Sc2GeMoO8 (I-4) | PET-MAD-S 1.6 (machine-learned potential) | elastic tensor component C44: 18.65 GPa | Poisson's ratio (Hill): 0.383 | longitudinal acoustic velocity (polycrystalline average): 6.720 km s⁻¹ | polycrystalline transverse sound velocity: 2.929 km s⁻¹ | elastic Debye temperature θ_D: 448.5 K
CrCuO2 (Cmcm) | DFT (PBEsol) | unit-cell edge length a: 2.958 angstrom | lattice parameter b: 4.923 angstrom | cell parameter along the c axis: 11.49 angstrom | density: 5.856 g/cc | nearest-neighbor distance averaged over all atoms: 1.868 angstrom
BaSe3 (P-421m) | DFT (PBEsol) (remark: doubtful) | average high-frequency dielectric constant: 9.473 | static refractive index n(0) averaged over directions: 3.078
AsIn4NP2 (Amm2) | PET-OMAD-S (machine-learned potential) (remark: without LO-TO splitting) | top zone-centre optical mode: 438 cm^-1
Al2GeMgN4 (I-42m) | DFT (r2SCAN) | unit-cell edge length a: 4.498 angstrom | cell parameter along the c axis: 8.720 angstrom | density: 3.895 g/cc | nearest-neighbor distance averaged over all atoms: 1.900 angstrom | shortest N–neighbor distance in the first coordination shell: 1.870 angstrom | longest center-to-vertex distance in the N coordination polyhedron: 2.054 angstrom
Cu4InLa (F-43m) | DFT (PBEsol) | G_H: 42.38 GPa | Hill-averaged Young's modulus: 112.2 GPa | elastic tensor component C11: 149.7 GPa | elastic tensor component C12: 84.75 GPa | elastic tensor component C44: 50.63 GPa | Poisson's ratio (Hill): 0.324
ordered AlP0.4Sb0.6 (I-4m2) | PET-MAD-S 1.6 (machine-learned potential) | bulk modulus K: 60 GPa
Cu3HfS4 (P-43m) | DFT (r2SCAN) (remark: without LO-TO splitting) | top zone-centre optical mode: 386 cm^-1
Nb5Ta (C2/m) | DFT (r2SCAN) | DOS near E_F (about ±0.2 eV): 1.371 states/eV per atom
ordered RuRh2In2.5Ga0.5 (I4mm), uniaxial [110] strain of +2% | PET-MAD-S 1.6 (machine-learned potential) | lowest q = 0 optical phonon frequency ν_opt (minus sign if imaginary): 62.24 cm^-1
W5Nb4 (C2/m) | DFT (PBEsol) | elastic Debye temperature θ_D: 344.3 K
CuIn3P2Se2 (P-4m2) | hybrid DFT (HSE06) | computed lowest direct bandgap: 0.866 eV
CuInSe4Si (I-4) | DD-RSH-CAM | computed lowest direct bandgap: 2.578 eV
BaYZn4 (Immm) | DFT (PBEsol) (remark: without LO-TO splitting) | top zone-centre optical mode: 170 cm^-1
CdCo6In2Sc3 (C2/m) | OFR2 (remark: doubtful: it includes the strain energy of another functional's geometry) | ΔE_f: -0.14 eV atom⁻¹
AgBrI5Na2Y (P1) | MACE-MPA-0 (machine-learned potential) (remark: doubtful: the cell and its end members may not have kept one structure) | ΔH_mix relative to Na2YAgI6 (R3) and Na2YAgBr6 (R3): -8.203 meV atom⁻¹